DFT results

r²SCAN run on non-crystalline InGaZnO4, O atom (bonded to 1 Ga and 2 Zn; 3.38 Å from the defect) at an O vacancy (charge 0; the missing O was bonded to 2 In, 1 Ga and 1 Zn; nearest metals In at 1.9 Å, Zn at 2.0 Å, Ga at 2.0 Å, In at 2.1 Å and Zn at 3.3 Å) (remark: not checked against measurements; a learned potential made the glass; with the core hole its sign may differ) finished: O 1s binding energy shift without final-state effects, relative to the O average in the defect-free film = 0.08 eV, change in the atom's initial-state O 1s binding energy on introducing the defect = -0.35 eV